tetragonal Cl2Fe2OS2Sr2 (I4/mmm) was studied in MACE-MPA-0 (machine-learned potential), where its shear modulus (Hill average) equals 15.18 GPa, its Young's modulus (Hill average) equals 41.66 GPa, its elastic constant C11 equals 71.66 GPa, its elastic constant C12 equals 56.49 GPa, its elastic constant C13 equals 35.97 GPa and its elastic constant C33 equals 89.93 GPa.
hexagonal AgCu (P-6m2) was studied in EAM (force field), where its shear modulus (Hill average) equals 33.20 GPa, its Young's modulus (Hill average) equals 90.75 GPa, its elastic constant C11 equals 160.7 GPa, its elastic constant C12 equals 100.9 GPa, its elastic constant C13 equals 80.25 GPa and its elastic constant C33 equals 175.6 GPa.
cubic Al4N3P (P-43m) was studied in PET-MAD-S 1.6 (machine-learned potential), where its shear modulus (Hill average) equals 101.1 GPa, its Young's modulus (Hill average) equals 253.0 GPa, its highest zone-centre vibration of the computed cell equals 607.3 cm⁻¹, its energy of mixing from AlP and AlN in the F-43m structure equals 282.8 meV/atom, its Poisson's ratio (Hill average) equals 0.251 and its Vickers hardness (empirical estimate) equals 15.27 GPa.
CsLiSnBr2Cl4 (C2) was studied in PBEsol, where its shear modulus (Hill average) equals 4.38 GPa, its Young's modulus (Hill average) equals 11.76 GPa, its highest zone-centre vibration of the computed cell equals 306.2 cm⁻¹, its energy of mixing from CsLiSnCl6 and CsLiSnBr6 in the P312 structure equals -1.129 meV/atom, its Poisson's ratio (Hill average) equals 0.344 and its longitudinal speed of sound in a polycrystal equals 2.419 km/s.
Within PET-OMat-S (machine-learned potential), cubic AlCuY2 (Fm-3m) is found to have a shear modulus (Hill average) of 28.18 GPa, a Young's modulus (Hill average) of 73.64 GPa, an elastic constant C11 of 85.19 GPa, an elastic constant C12 of 52.54 GPa, an elastic constant C44 of 40.62 GPa and a Poisson's ratio (Hill average) of 0.306.
Within PET-MAD-S 1.6 (machine-learned potential), MgZn3S3Te (P3m1) is found to have a shear modulus (Hill average) of 26.70 GPa, a Young's modulus (Hill average) of 69.99 GPa, an elastic constant C11 of 98.44 GPa, an elastic constant C12 of 46.07 GPa, an elastic constant C13 of 37.15 GPa and an elastic constant C33 of 116.7 GPa.
MgZnSn (P63mc) was studied in PET-MAD-S 1.6 (machine-learned potential), where its shear modulus (Hill average) equals 24.38 GPa, its Young's modulus (Hill average) equals 63.66 GPa, its elastic constant C11 equals 97.59 GPa, its elastic constant C12 equals 53.22 GPa, its elastic constant C13 equals 25.57 GPa and its elastic constant C33 equals 92.06 GPa.
cubic Fe4TaTi (F-43m) was studied in SevenNet-0 (machine-learned potential), where its shear modulus (Hill average) equals 49.34 GPa, its Young's modulus (Hill average) equals 132.3 GPa, its elastic constant C11 equals 198.0 GPa, its elastic constant C12 equals 109.1 GPa, its elastic constant C44 equals 52.92 GPa and its Poisson's ratio (Hill average) equals 0.341.
Al2Ga2P2AsSb (Pmm2) was studied in HISS, where its shear modulus (Hill average) equals 50.13 GPa, its Young's modulus (Hill average) equals 124.7 GPa, its highest zone-centre vibration of the computed cell equals 427.4 cm⁻¹, its energy of mixing from Ga4P2AsSb and Al4P2AsSb in the Pmm2 structure equals 3.480 meV/atom, its Poisson's ratio (Hill average) equals 0.243 and its Vickers hardness (empirical estimate) equals 7.569 GPa.
Within PET-OMat-S (machine-learned potential), orthorhombic Si2TiZr (Pmc2_1) is found to have a shear modulus (Hill average) of 87.78 GPa, a Young's modulus (Hill average) of 217.9 GPa, a Poisson's ratio (Hill average) of 0.241, a longitudinal speed of sound in a polycrystal of 7.226 km/s, a transverse speed of sound in a polycrystal of 4.221 km/s and an elastic Debye temperature of 548.0 K.
rhombohedral Cl6CuNa2Rh (R3) was studied in PET-OMat-S+D3(BJ) (machine-learned potential) (remark: doubtful: it relaxed to a cell whose proportions differ from the given one's by over 8%), where its shear modulus (Hill average) equals 9.44 GPa, its Young's modulus (Hill average) equals 25.20 GPa, its elastic constant C11 equals 54.17 GPa, its elastic constant C12 equals 32.89 GPa, its elastic constant C13 equals 15.86 GPa and its elastic constant C33 equals 23.76 GPa.
tetragonal In2YZn (P4/mmm) was studied in PET-OMat-S (machine-learned potential), where its shear modulus (Hill average) equals 28.70 GPa, its Young's modulus (Hill average) equals 73.06 GPa, its elastic constant C11 equals 82.11 GPa, its elastic constant C12 equals 40.88 GPa, its elastic constant C13 equals 36.31 GPa and its elastic constant C33 equals 90.87 GPa.
Within HSE06, tetragonal In2La5N2Ti (I4/mmm) is found to have a shear modulus (Hill average) of 47.67 GPa, a Young's modulus (Hill average) of 118.2 GPa, an elastic constant C11 of 119.5 GPa, an elastic constant C12 of 47.87 GPa, an elastic constant C13 of 51.32 GPa and an elastic constant C33 of 142.6 GPa.
Within PET-OMat-S (machine-learned potential), tetragonal MgSi2W2 (P4/mbm) is found to have a shear modulus (Hill average) of 97.42 GPa, a Young's modulus (Hill average) of 246.1 GPa, an elastic constant C11 of 262.3 GPa, an elastic constant C12 of 89.15 GPa, an elastic constant C13 of 135.9 GPa and an elastic constant C33 of 342.6 GPa.
Within PET-MAD-S 1.6 (machine-learned potential), trigonal Ag2Ca3 (P-3m1) is found to have a shear modulus (Hill average) of 13.96 GPa, a Young's modulus (Hill average) of 36.61 GPa, an elastic constant C11 of 48.48 GPa, an elastic constant C12 of 24.58 GPa, an elastic constant C13 of 23.80 GPa and an elastic constant C33 of 49.94 GPa.
Within PET-OMAD-S (machine-learned potential), tetragonal MgO2Zn (P-4m2) is found to have a shear modulus (Hill average) of 42.15 GPa, a Young's modulus (Hill average) of 114.0 GPa, an elastic constant C11 of 206.1 GPa, an elastic constant C12 of 72.61 GPa, an elastic constant C13 of 114.0 GPa and an elastic constant C33 of 149.5 GPa.